Calculated properties

## Cu₂HfO₃ (No. 189)
r²SCAN results
calculated minimum direct band gap: 1.48 eV

## SrZr2O5 (C2/m)
r²SCAN results
ρ: 5.18 g/cc
energy relative to the most stable decomposition products: 112 meV/atom
cohesive energy per atom: 6.96 eV atom⁻¹

## NaCu₂O₃ (No. 65)
r2SCAN+U results
formation energy: -0.90 eV atom⁻¹

## Cs₂Au₂Sn (No. 43)
HSEsol results
calculated band gap: 0.77 eV

## olivine MgCoSiO₄
r2SCAN+U results
calculated minimum direct band gap: 3.38 eV

## AgSbTeS (No. 62)
HSE06 results
calculated minimum direct band gap: 1.70 eV
calculated band gap including spin-orbit coupling: 1.54 eV

## BaMo₂Te₄ (No. 2)
r²SCAN results
formation energy: -0.64 eV atom⁻¹

## K2TlGaO4 (I-4)
HSE06 results
calculated minimum direct band gap: 2.80 eV
calculated band gap including spin-orbit coupling: 2.80 eV

## ScBeCF(0001) slab (No. 186)
r²SCAN results
remark: may be polar
surface formation energy: 1.01 J m⁻²

## FeAl₂VO₆ (No. 146)
r2SCAN+U results
largest atomic magnetic moment: 3.87 μB
spontaneous magnetization: 0.37 T
ferromagnetic stabilization energy relative to the lowest competing magnetic order: -115 meV per magnetic atom

## Ca₃HfO₅ (No. 14)
r²SCAN results
mean atomic volume: 13.4 Å³ per atom

## Ca₄NiO₅ (No. 164)
r2SCAN+U results
calculated minimum direct band gap: 3.11 eV

## Y2Mn2CoGa (C2/m)
r²SCAN results
formation energy: -0.24 eV atom⁻¹

## MnAlF₇ (No. 20)
r2SCAN+U results
remark: the magnetic order is undecided
largest atomic magnetic moment: 2.36 μB
spontaneous magnetization: 0.36 T
ferromagnetic stabilization energy relative to the lowest competing magnetic order: 0.0 meV per magnetic atom

## LiBe₂AlO₄ (No. 166)
r2SCANh results
calculated band gap: 9.05 eV

## FeO₂ (No. 122)
r²SCAN results
ρ: 3.28 g/cc
energy relative to the most stable decomposition products: 245 meV/atom
cohesive energy per atom: 4.61 eV atom⁻¹

## CuMn₄GaSe₈ (No. 216)
r²SCAN results
calculated band gap: 0.00 eV

## VNiC (P-1)
r²SCAN results
ρ: 6.92 g/cc
energy relative to the most stable decomposition products: 92 meV/atom
cohesive energy per atom: 5.96 eV atom⁻¹
electronic density of states at the Fermi level N(E_F): 0.69 per eV per atom

## CsSnAs (No. 186)
r²SCAN results
magnetic moment: 0.00 μ_B/atom

## Mg₂HfCrC₂N₂ (No. 194)
r²SCAN results
largest atomic magnetic moment: 1.16 μB
spontaneous magnetization: 0.00 T
absolute DOS spin polarization at E_F: 0.00 %
ferromagnetic stabilization energy relative to the lowest competing magnetic order: -152 meV per magnetic atom

## Mn5FeIr2 (P4/mmm)
r²SCAN results
G-modulus: 92 GPa
E: 231 GPa

## K₂Nb₄O₁₁ (No. 1)
r²SCAN results
ρ: 4.84 g/cc
energy relative to the most stable decomposition products: 26 meV/atom
cohesive energy per atom: 6.26 eV atom⁻¹

## HfNbMn₃Al(10-13) slab (No. 186)
r²SCAN results
surface formation energy: 2.26 J m⁻²

## Ni₃RuSb₃ (No. 11)
r2SCAN+rVV10 results
mean atomic volume: 16.5 Å³ per atom

## SrAu₂S₂ (No. 141)
r²SCAN results
G-modulus: 14 GPa
E: 37 GPa

## Mg₃RuO₅ (No. 12)
r²SCAN results
ρ: 4.48 g/cc
energy relative to the most stable decomposition products: 77 meV/atom
cohesive energy per atom: 5.15 eV atom⁻¹

## NaBi2 (C2/m)
HSE06 with spin-orbit coupling results
HSE06 separation of the Weyl nodes closest to the Fermi level: 0.00 Å⁻¹
base-10 logarithm of the electron carrier concentration per cubic centimeter at room temperature, calculated with the HSE06 hybrid functional: 20.4

## MnFe₂Ni₉ (No. 164)
r²SCAN results
largest atomic magnetic moment: 3.55 μB
spontaneous magnetization: 1.44 T
absolute DOS spin polarization at E_F: 37 %
ferromagnetic stabilization energy relative to the lowest competing magnetic order: 73 meV per magnetic atom

## TaRh3Ge3 (Pmc21), no spin
r²SCAN results
mean atomic volume: 15.5 Å³ per atom

## SrCoP (No. 109)
r²SCAN results
largest atomic magnetic moment: 1.66 μB
spontaneous magnetization: 0.00 T
absolute DOS spin polarization at E_F: 0.00 %
ferromagnetic stabilization energy relative to the lowest competing magnetic order: -61 meV per magnetic atom

## CuMoO3 (P-1)
r²SCAN results
formation energy: -1.56 eV atom⁻¹

## Cu₄OI₂ (No. 8)
r2SCAN+rVV10 results
calculated band gap: 0.27 eV